According to HISS, the (010) face of Ba3 F3 N1 [P2_1/m] (6.0 Å film) has a theoretical band gap of 1.97 eV.
At the r2SCAN meta-GGA level, NbPt9Ga2 [P4/mmm] shows a DOS within ~0.4 eV of EF of 0.426 states/eV per atom.
According to HSE06 hybrid DFT, a neutral Pt vacancy (next to 6 Cu and 6 Pt) in Cu2 Pt7 [P-31m] (27-atom cell, Pt-rich) (remark: doubtful: it includes the strain energy of another functional's geometry) has a formation energy E_f of 1.44 eV.
At the DFT (PBEsol) level, a neutral V vacancy (site 1 of 2) in CaHfV2O8 [I-4m2] (36-atom cell) shows a net spin magnetic moment per cell of 2.999 Bohr magnetons.
According to rSCAN, the (001) face of Hg1 K1 Se1 [C2/m] (21.7 Å film) has an EA of 2.47 eV.
According to r2SCAN meta-GGA, Ir at the Os position in C6 Cs2 N6 Os1 Zn1 [Fm-3m] (1 in 4) has a cell parameter a of 10.62 Å, a ⟨dNN⟩ (dopant site, 6-fold coordination) of 2.007 Å and a per-atom volume change ΔV/V0 of -0.108 %.
According to r2SCAN+rVV10, the (010) face of Co1 Hf6 Pd2 [Amm2] (6.9 Å film) has an E_vac − EF of 4.13 eV.
According to HSE06 hybrid DFT, F6 Rb3 Rh1 [P-1] has a theoretical largest Eg near the Fermi energy of 4.741 eV and a theoretical gap between the highest occupied and lowest unoccupied levels of 4.741 eV.
According to SCAN, michenerite (PdBiTe) (remark: doubtful: it includes the strain energy of another functional's geometry) has a ΔHf of -0.35 eV atom⁻¹.
At the HSE12s level, Li2 Se2 Sr1 [P-3m1] shows a theoretical Eg^dir of 4.185 eV.
According to r2SCAN meta-GGA, Au2 Ba1 Mg1 Zn1 [I-4m2] has a ΔHf of -0.60 eV atom⁻¹.
According to RS-DDH, O substituting for Cl (2-fold site) in MgTl2Cl4 [C2/m] (12.5% O) has a theoretical largest Eg near the Fermi energy of 3.499 eV, a theoretical gap between the highest occupied and lowest unoccupied levels of 3.499 eV, a net spin magnetic moment per cell of 1 Bohr magnetons and a maximum site-projected spin moment of 0.857 Bohr magnetons.